According to DFT-r2SCAN, an O atom (bonded to 2 In and 1 Ga; 2.76 Å from the defect) at an O vacancy holding one H (charge -1; as H on metal; the missing O was bonded to 1 In, 1 Ga and 1 Zn; nearest metals In at 2.0 Å, Zn at 2.0 Å, Ga at 2.0 Å, Ga at 3.0 Å and Zn at 3.7 Å) in amorphous InGaZnO4 of low density (4.75 g/cm³) (remark: such values missed their lab check; a learned potential made the glass; it may ionize in a larger cell; metals trap two of the electrons, and in HSE06 such forms are almost never as stable as charge +1) has a ¹⁷O quadrupole coupling C_Q (eQV_zz/h) of 4.68 MHz and an EFG asymmetry parameter η of 0.42.